Computed values

compound  case  theory  remark  result
isolated neutral H–Cd atom pair  lowest electronic state identified  scalar-relativistic r2SCAN  -  HOMO energy at 0.25 Å -3.17 eV; HOMO energy at 0.3 Å -3.21 eV; HOMO energy at 0.35 Å -3.24 eV; HOMO energy at 0.4 Å -3.27 eV; HOMO energy at 0.45 Å -3.28 eV; HOMO energy at 0.5 Å -3.29 eV
the gas-phase ion-pair formation e⁻ + SCl → S⁺ + Cl⁻ + e⁻  -  ωB97M-V//ωB97X-D3(BJ)  not checked against measurements  0 K thermochemical threshold energy 9.81 eV